Calculated properties

tetragonal NiPtTi<sub>2</sub> (space group P4mm) was studied in DFT (r2SCAN), where its density of states within about 0.2 eV of the Fermi level equals 1.169 states/eV per atom and its mean Fermi velocity equals 2.467 10⁵ m/s.

Within TM, rhombohedral AsCdNZr (space group R-3m) (fixed ThCdNAs cell) is found to have a density of states within about 0.2 eV of the Fermi level of 0.139 states/eV per atom.

Within LDA (VWN), Zr2Ag3Ge (space group Pmm2) is found to have a density of states within about 0.2 eV of the Fermi level of 0.431 states/eV per atom.

Within hybrid DFT (HSE06), tetragonal GeSc<sub>2</sub> (space group P4/nmm) is found to have a density of states within about 0.2 eV of the Fermi level of 0.328 states/eV per atom.

rhombohedral Cr<sub>3</sub>MoNb<sub>2</sub> (space group R-3m) was studied in DFT (PBEsol), where its density of states within about 0.2 eV of the Fermi level equals 1.218 states/eV per atom.

Within TM, rhombohedral MoPd<sub>4</sub> (space group R-3m) (under biaxial strain of -0.75% in the (0001) plane) is found to have a density of states within about 0.2 eV of the Fermi level of 1.298 states/eV per atom, an energy relative to the unstrained cell of 2.525 meV/atom and a mean in-plane stress, positive in tension of -3.526 GPa.

Within rVV10, trigonal S<sub>3</sub>Sn<sub>2</sub>Te<sub>3</sub>Zr (space group P3m1) is found to have a density of states within about 0.2 eV of the Fermi level of 0.362 states/eV per atom.

Hf2Nb2Al3 (space group P6/mmm) (on the lattice of Hf2Zr2Al3) was studied in DFT (LDA), where its density of states within about 0.2 eV of the Fermi level equals 0.859 states/eV per atom.

orthorhombic CGe<sub>3</sub>Si<sub>2</sub>Sn<sub>2</sub> (space group Amm2) (under 6 GPa) was studied in DFT (PBEsol), where its density of states within about 0.2 eV of the Fermi level equals 0.170 states/eV per atom.

Within rev-vdW-DF2, tetragonal Ca<sub>2</sub>InLaN (space group P4/mmm) is found to have a density of states within about 0.2 eV of the Fermi level of 1.002 states/eV per atom.

Within BEEF-vdW, Nb3Mo3AgAl (space group R3) is found to have a density of states within about 0.2 eV of the Fermi level of 1.117 states/eV per atom.

cubic Pt<sub>4</sub>RuTa (space group F-43m) was studied in DFT (PBEsol) (remark: doubtful), where its density of states within about 0.2 eV of the Fermi level equals 0.724 states/eV per atom and its largest spin moment on one atom equals 1.073 μB.

tetragonal Bi<sub>4</sub>Ge<sub>2</sub>HgZn (space group I-4) was studied in HSE12s, where its density of states within about 0.2 eV of the Fermi level equals 0.052 states/eV per atom.

Within DFT (LDA), hexagonal MgRh<sub>5</sub> (space group P-62m) (under biaxial strain of +2% in the (0001) plane, other dimensions fixed) is found to have a density of states within about 0.2 eV of the Fermi level of 1.357 states/eV per atom.

tetragonal AgNi<sub>2</sub>S<sub>4</sub>V (space group P-42m) (under uniaxial strain of +1.2% in the [110] direction) was studied in DFT (LDA), where its density of states within about 0.2 eV of the Fermi level equals 0.789 states/eV per atom, its spin polarisation near the Fermi level equals -51.80 % and its largest spin moment on one atom equals 0.535 μB.

tetragonal AgAu<sub>2</sub>Zn (space group P4/mmm) was studied in DFT (PBEsol), where its density of states within about 0.2 eV of the Fermi level equals 0.264 states/eV per atom, its mean Fermi velocity equals 11.50 10⁵ m/s, its shear modulus (Hill average) equals 24.83 GPa, its Young's modulus (Hill average) equals 70.44 GPa, its elastic constant C11 equals 155.4 GPa and its elastic constant C12 equals 132.5 GPa.

Within hybrid DFT (HSE06), ζ′-Au<sub>5</sub>Sn (under 20 GPa) is found to have a density of states within about 0.2 eV of the Fermi level of 0.188 states/eV per atom.

Within DFT (r2SCAN), trigonal C<sub>5</sub>MoSi<sub>3</sub>Ti (space group P3m1) is found to have a density of states within about 0.2 eV of the Fermi level of 0.299 states/eV per atom.

Within DFT (r2SCAN), LaSc2Ga3 (space group P4/mmm) (+1.6% biaxial strain in the (001) plane, other dimensions held) is found to have a density of states within about 0.2 eV of the Fermi level of 0.473 states/eV per atom, an energy relative to the unstrained cell of 5.282 meV/atom and a mean in-plane stress, positive in tension of 2.378 GPa.

Within OFR2, tetragonal CuIrZn<sub>4</sub> (space group P4/mmm) is found to have a density of states within about 0.2 eV of the Fermi level of 0.320 states/eV per atom.

tetragonal RhSiSr (space group P4/nmm) was studied in PBEsol+U, where its density of states within about 0.2 eV of the Fermi level equals 0.510 states/eV per atom.

Within N12, orthorhombic AuCuSc (space group Cmcm) is found to have a density of states within about 0.2 eV of the Fermi level of 0.589 states/eV per atom.

orthorhombic CuSn<sub>4</sub> (space group Ccce) (under uniaxial strain of +1% in the [010] direction) was studied in HISS, where its density of states within about 0.2 eV of the Fermi level equals 0.362 states/eV per atom, its energy relative to the unstrained cell equals 0.692 meV/atom and its uniaxial stress, positive in tension equals 1.067 GPa.

Within DFT (PBEsol), TiCoSi (space group P4/nmm) (at 5 GPa) is found to have a density of states within about 0.2 eV of the Fermi level of 0.813 states/eV per atom.

Within hybrid DFT (HSE06), trigonal S<sub>2</sub>Te<sub>4</sub>Ti<sub>3</sub> (space group P3m1) (remark: doubtful: the average over energy may be far from the value at the Fermi level itself, and can even change the other way) is found to have a density of states within about 0.2 eV of the Fermi level of 0.242 states/eV per atom.

Within DFT (PBEsol), BaAg2Si2 (space group I4/mmm) (-2% biaxial strain in the (110) plane) is found to have a density of states within about 0.2 eV of the Fermi level of 0.371 states/eV per atom, an energy relative to the unstrained cell of 7.197 meV/atom and a mean in-plane stress, positive in tension of -2.845 GPa.

rocksalt zirconium carbide (space group Fm-3m) (uniaxial [111] strain of +2%, laterally clamped) was studied in HSEsol, where its density of states within about 0.2 eV of the Fermi level equals 0.106 states/eV per atom, its energy relative to the unstrained cell equals 7.677 meV/atom and its uniaxial stress, positive in tension equals 9.486 GPa.

trigonal MgScTi (space group P3m1) was studied in PBEsol+SOC, where its density of states within about 0.2 eV of the Fermi level equals 1.071 states/eV per atom and its mean Fermi velocity equals 1.622 10⁵ m/s.

tetragonal AsNbZr (space group P4/nmm) was studied in hybrid DFT (HSE06), where its density of states within about 0.2 eV of the Fermi level equals 0.469 states/eV per atom.

tetragonal dinickel boride (space group I4/mcm) (under biaxial strain of -1% in the (001) plane) was studied in WC, where its density of states within about 0.2 eV of the Fermi level equals 0.580 states/eV per atom.

tetragonal Ni<sub>2</sub>Sc<sub>3</sub>Zn (space group P4/mmm) (under biaxial strain of -1.2% in the (100) plane) was studied in hybrid DFT (HSE06), where its density of states within about 0.2 eV of the Fermi level equals 0.510 states/eV per atom, its energy relative to the unstrained cell equals 1.766 meV/atom and its mean in-plane stress, positive in tension equals -1.427 GPa.

Within DFT (r2SCAN), PbGe3 (space group Cmcm) is found to have a density of states within about 0.2 eV of the Fermi level of 0.074 states/eV per atom.